Computed values

[PET-OMat-S (machine-learned potential)] Mg2Hg4Te5Se (Cm): incompressibility = 34 GPa
[r2SCAN] NiSi2 (nickel disilicide) (Fm-3m): incompressibility = 160 GPa